Simulation summary

Task: estimate the r2SCAN meta-GGA result for an H atom (neighbours Zn at 1.78 Å (which has 3 O), In at 1.92 Å (5 O); nearest O at 2.59 and 2.71 Å) at an O vacancy holding one H (charge 0; as H on metal; the missing O was bonded to 1 In, 1 Ga and 2 Zn; nearest metals Ga at 2.0 Å, Zn at 2.2 Å, In at 2.3 Å, Zn at 2.4 Å and In at 3.5 Å) in InGaZnO4 in the amorphous state (remark: a learned potential made the glass; it may ionize in a larger cell; this form is never the stable one in HSE06).
Answer: s contribution to the local spin moment in the PAW sphere 0.017 electrons